First-principles data

Within optB88-vdW, Ga_Ge (site 7 of 9) in trigonal Ge9 Si1 Sn2 [P3m1] (sublattice concentration 1/36) (remark: doubtful: it includes the strain energy of another functional's geometry) is found to have a ΔE_sub of 0.11 eV.
Within HSE06, Br_Te (3-fold site) in rhombohedral Sb4 Te3 [R-3m] (sublattice concentration 1/12) (remark: doubtful: it includes the strain energy of another functional's geometry) is found to have a ΔE_sub of 0.29 eV.
Mn_Mo in orthorhombic Mo1 Si2 Zr3 [Pmc2₁] (sublattice concentration 1/4) was studied in HSE06 (remark: doubtful: it includes the strain energy of another functional's geometry), where its ΔE_sub equals 0.89 eV.
As_S (site 1 of 2) in trigonal Hg1 S2 Sn1 [P3m1] (sublattice concentration 1/18) was studied in r²SCAN+rVV10, where its ΔE_sub equals 1.63 eV.
In_Si in tetragonal Pd1 Pt1 Si1 [P4/nmm] (sublattice concentration 1/8) was studied in MS-B86bl, where its ΔE_sub equals 0.61 eV.
Within optPBE-vdW, Se_Te in trigonal Ir1 La6 Te2 [P31m] (sublattice concentration 1/6) (remark: doubtful: it includes the strain energy of another functional's geometry) is found to have a ΔE_sub of -0.36 eV.
In_Cd (next to 2 S and 2 Se) in orthorhombic Cd5 S4 Se2 Zn1 [Pmm2] (sublattice concentration 1/20) was studied in r2SCAN, where its ΔE_sub equals 0.95 eV.
Within SevenNet-l3i5 (machine-learned potential), Cr substituting for Sn in rock-salt SnTe [Fm-3m] (1 in 16) is found to have a ΔE_sub of 0.79 eV.
Au_Pd (site 2 of 7) in orthorhombic Pd13 Pt3 [Amm2] (sublattice concentration 1/26) was studied in HSE06, where its ΔE_sub equals -0.08 eV.
Within MS-PBEl, Cd_Ti in α-titanium(III) oxide (sublattice concentration 1/16) (remark: doubtful: it includes the strain energy of another functional's geometry) is found to have a ΔE_sub of 4.16 eV.
Within r2SCAN, Ti_Cu in chalcostibite copper antimony disulfide (sublattice concentration 1/8) is found to have a ΔE_sub of -0.55 eV.
Li substituting for Mg in MgHgTe2 [P3m1] (1 in 9) was studied in HSE06 (remark: doubtful: it includes the strain energy of another functional's geometry), where its ΔE_sub equals 1.14 eV.
Within r2SCAN, Co_Ni in cubic Al1 Ge1 Ni1 [F-43m] (sublattice concentration 1/8) is found to have a ΔE_sub of 0.63 eV.
Within PET-OMat-S (machine-learned potential), Zn_Ni (4-fold site) in orthorhombic B3 Ni5 [Fmmm] (sublattice concentration 1/20) is found to have a ΔE_sub of 1.18 eV.
Within PET-OMat-S (machine-learned potential), As_N in δ-hafnium nitride (sublattice concentration 1/27) is found to have a ΔE_sub of 5.10 eV.
Se_S (site 1 of 3) in orthorhombic copper germanium sulfide [Fdd2] (sublattice concentration 1/12) was studied in PBEsol, where its ΔE_sub equals 0.39 eV.
Se_Te in rhombohedral Hf2 Te3 [R-3] (sublattice concentration 1/18) was studied in PET-OMAD-S (machine-learned potential), where its ΔE_sub equals -0.72 eV.
Within PBEsol, Ge_Sn in tetragonal Ca1 S2 Sn1 [P4/nmm] (sublattice concentration 1/8) is found to have a ΔE_sub of 0.47 eV.
Pb_Ga (site 2 of 2) in α′-gallium(III) sulfide [Cc] (sublattice concentration 1/12) was studied in PBEsol, where its ΔE_sub equals 2.05 eV.
Within HSE06, Ti_V in trigonal C6 Nb1 Ta4 V1 [P3m1] (sublattice concentration 1/4) is found to have a ΔE_sub of -1.39 eV.
Within r²SCAN+SOC, Sb substituting for As (site 6 of 8) in InAl3B4As8 [Cm] (1 in 24) (remark: doubtful: it includes the strain energy of another functional's geometry) is found to have a ΔE_sub of 0.19 eV.
Within vdW-DF2, Bi substituting for Pb (site 1 of 3) in Pb4Sn4Se3Te5 [Cm] (1 in 8) (remark: doubtful: it includes the strain energy of another functional's geometry) is found to have a ΔE_sub of 1.25 eV.
Hg_Zn in orthorhombic Ca2 O4 Sr1 Zn1 [Cmcm] (sublattice concentration 1/4) was studied in r2SCAN, where its ΔE_sub equals 3.37 eV.
Within HSE06, Au_Cd in orthorhombic As4 Cd2 Ge1 [Pnma] (sublattice concentration 1/8) (remark: doubtful: it includes the strain energy of another functional's geometry) is found to have a ΔE_sub of 0.83 eV.
Al_Cd (site 6 of 7) in trigonal Cd7 Mg1 S1 Se7 [P3m1] (sublattice concentration 1/21) was studied in r²SCAN+SOC (remark: doubtful: it includes the strain energy of another functional's geometry), where its ΔE_sub equals 0.49 eV.
Within PBEsol, Co substituting for Rh in RhPtGe2 [Pmn21] (1 in 8) is found to have a ΔE_sub of 0.82 eV.
Y_Sr in orthorhombic Ca1 Hg1 P2 Sr1 [Cmc2₁] (sublattice concentration 1/6) was studied in HSE06 (remark: doubtful: it includes the strain energy of another functional's geometry), where its ΔE_sub equals 0.75 eV.
Mg_Al (next to 8 Al and 4 Ti) in r-TiAl₂ (sublattice concentration 1/16) was studied in r2SCAN, where its ΔE_sub equals 0.93 eV.
Cd substituting for Sn in Nb6FeSn2 [P31m] (1 in 6) was studied in r²SCAN+SOC (remark: doubtful: it includes the strain energy of another functional's geometry), where its ΔE_sub equals 1.42 eV.
Within r2SCAN, In substituting for Al (next to 2 Ni and 6 Ru) in Ru6NiAl7 [R-3] (1 in 14) is found to have a ΔE_sub of 1.95 eV.
Within rVV10, Se_Te (4-fold site) in orthorhombic Pd1 Te4 [Pmna] (sublattice concentration 1/32) is found to have a ΔE_sub of 0.09 eV.
Within PBEsol, Cr substituting for Nb in Ta2NbWC3 [R3m] (1 in 4) is found to have a ΔE_sub of 2.00 eV.